BiCa2Br (space group R-3m)
functional: DFT (LDA)
remark: without LO-TO splitting
highest-frequency Γ mode without LO–TO splitting: 212 cm⁻¹

Hf2BiNaO6 (space group R3), +3% uniaxial deformation along [11-20], cell otherwise fixed
functional: HSE06+BSE
n(589 nm) with excitonic effects: 2.318